[optB88-vdW//rev-vdW-DF2] dissociation of adsorbed CCO into adsorbed C2 and O on Rh(211) (remark: the same calculation in rev-vdW-DF2 missed its lab check): transition-state energy relative to the adsorbed reactant = 1.81 eV
[r2SCAN+rVV10//rev-vdW-DF2] transfer of CH from adsorbed W(CH) to the W(110) surface, leaving a W adatom (remark: the same calculation in rev-vdW-DF2 missed its lab check): transition-state energy relative to the adsorbed reactant = 0.08 eV
[r2SCAN+rVV10//rev-vdW-DF2] SiBr2Cl* → SiBr2* + Cl* on the Si-terminated tetragonal WSi2(112) surface (remark: the same calculation in rev-vdW-DF2 missed its lab check): transition-state energy relative to the adsorbed reactant = 0.23 eV
[RPBE//rev-vdW-DF2] the reaction CH3C(C)O* → CH2C(C)O* + H* on Ru(10-15): transition-state energy relative to the adsorbed reactant = 0.38 eV